First-principles data

Compound & Space group & Case & Theory & Result & lab value \\
\hline
Mn3FeSn2O8 & C2/m, No. 12 & - & r2SCAN & largest spin moment on one atom 4.500 μB & - \\
MgCdSe2 & P3m1, No. 156 & using the MgZnSe2 cell parameters & HSE06@PBE & computed smallest direct gap 2.670 eV & - \\
GeI2 & - & nanosheet & PW91 & computed band gap 2.11 eV & - \\
24R-SiC & - & - & PBEsol & mean electron mass 0.45 m_e & SiC (phase not stated): electron mass 0.6 m_e \\